Computed values

Si2H6* on N(CH3)2-precovered Mo(110), 4.5 N(CH3)2 nm⁻², cell cross-section 1.12 nm^2
functional: rev-vdW-DF2
remark: this method missed its lab check on clean surfaces; it may split as it lands
chemisorption or physisorption energy (negative if bound): -0.32 eV

α-cristobalite SiO2(101) (4.9 single silanols per nm²) with adsorbed CF3I, intact molecule, surface coverage 0.61 nm^-2
functional: r²SCAN+rVV10
remark: this method missed its lab check
E_slab+ads − E_slab − E_ads,free: -0.40 eV

atomic H adsorbed on hydroxylated α-Al2O3(0001), with 15.3 bridging OH per nm², coverage 0.73 per nm²
functional: rev-vdW-DF2//r²SCAN+rVV10
remark: not checked against measurements
E_slab+ads − E_slab − E_ads,free: -0.19 eV
ΔE_ads relative to ½ H2(g): 2.24 eV

NH3 adsorbed on Si(111), with one F on each top Si atom, coverage 0.87 per nm², intact
functional: HSE06-D3//r²SCAN+rVV10
remark: not checked against measurements; an idealized termination
E_slab+ads − E_slab − E_ads,free: -0.35 eV

atomic N adsorbed on hydroxylated monoclinic HfO2(001), with 7.6 bridging OH per nm², coverage 0.95 per nm²
functional: r²SCAN+rVV10
remark: not checked against measurements; a bond of the surface opens
E_slab+ads − E_slab − E_ads,free: -1.59 eV
ΔE_ads relative to ½ N2(g): 3.21 eV

PCl3 adsorbed on Ru(0001), with a quarter layer of O in hcp hollows (2×2), coverage 0.99 per nm², intact
functional: vdW-DF2
remark: not checked against measurements; at best metastable, as a reacted form is lower in r2SCAN+rVV10
E_slab+ads − E_slab − E_ads,free: -1.11 eV

ZrCp(NMe2)3 adsorbed on β-Si3N4(0001) with 6.0 F and 6.0 NH per nm², coverage 0.67 per nm², intact
functional: rev-vdW-DF2//r²SCAN+rVV10
remark: not checked against measurements
E_slab+ads − E_slab − E_ads,free: -0.58 eV

O2 adsorption complex on Si0.5Ge0.5(100)-(2x1) at an hydrogen coverage of one atom per dimer atom, intact molecule, surface coverage 0.82 nm^-2
functional: ωB97M-V//r²SCAN+rVV10
remark: not checked against measurements; one random arrangement of the alloy; at best metastable, as a reacted form is lower in r2SCAN+rVV10; a bond of the surface opens
E_slab+ads − E_slab − E_ads,free: -0.20 eV